{"compound": "wurtzite GaN", "system": "boron–manganese complex (B_Ga–Mn_Ga), charge +2, spin 1, about Cs symmetry, nucleus: Ga with 4 N at 1.94 to 2.02 Å, 3.18 Å from the atom with the most spin, mean of 2 alike", "method": "PBEsol on HSE06 geometries", "remark": "the isotropic part lacks core polarization", "isotropic hyperfine parameter a(⁶⁹Ga) [MHz]": 26.1, "dipolar hyperfine coupling T(⁶⁹Ga) (A∥ = A_iso + 2T) [MHz]": 2.01}
{"compound": "β-Ga₂O₃", "space_group": "C2/m", "system": "calcium–iron complex (Ca_Ga–Fe_Ga), charge +1, spin 3/2, on the Ga site with 6 O at a mean 2.00 Å and the Ga site with 6 O at a mean 2.00 Å, about C1 symmetry, nucleus: Ga with 6 O at 1.91 to 2.11 Å, 3.06 Å from the atom with the most spin", "method": "r2SCAN on HSE06 geometries", "remark": "the ground state is unsure; the isotropic part lacks core polarization; in a test radical the isotropic part was over 25% off the all-electron value", "isotropic hyperfine parameter a(⁶⁹Ga) [MHz]": 2.88, "dipolar hyperfine coupling T(⁶⁹Ga) (A∥ = A_iso + 2T) [MHz]": 0.87}
{"compound": "zinc-blende GaAs", "space_group": "F-43m", "system": "silver atom occupying a gallium lattice site, charge -1, spin 1/2, about C1 symmetry, nucleus: Ga with 4 As at 2.42 to 2.46 Å, 2.42 Å from the atom with the most spin", "method": "DFT-HSE06", "remark": "sensitive to the k-mesh; the isotropic part lacks core polarization", "isotropic hyperfine parameter a(⁶⁹Ga) [MHz]": -38.5, "dipolar hyperfine coupling T(⁶⁹Ga) (A∥ = A_iso + 2T) [MHz]": -0.81}